Task: estimate the r2SCAN meta-GGA result for monoclinic Al3PtY (space group P2_1/m).
Answer: ρλ along the worst axis 31.2 ×10⁻¹⁶ Ω m²

Task: estimate the r2SCAN+rVV10 result for tetragonal La2SbTe (space group P4/mmm).
Answer: ρλ along the worst axis 23.7 ×10⁻¹⁶ Ω m²